Calculated properties

At the DFT (LDA) level, the orthorhombic Y2Ni3 (110) surface [Cmce] (8.8 Å slab) (remark: doubtful: it includes the strain energy of another functional's geometry) shows a surface energy σ of 1.75 J m-2.
At the DFT-PBEsol level, Ca3WN3 [P63/m] shows a near-Fermi-level density of states (DOS, window half-width ≈ 0.4 eV) of 0.513 states/eV per atom, a G_Hill of 34.47 GPa, an isotropic Young's modulus in the Voigt–Reuss–Hill (VRH) scheme of 88.95 GPa, a C11 of 103.3 GPa, a C12 of 55.67 GPa and a C13 of 45.79 GPa.